Simulation summary

Task: estimate the GGA-PBEsol result for FeCo2PdB4 (Pm).
Answer: volume 8.2 Å3/atom